compound & space group & method & remark & volume [Å³ per atom] \\
\hline
VTaGe (vanadium tantalum germanide) & I4/mmm, #139 & DFT-PBEsol & - & 15.9 \\
MnIrNiAl & Pmmm & HISS & doubtful: it relaxed to a cell whose proportions differ from the given one's by over 8% & 13.2 \\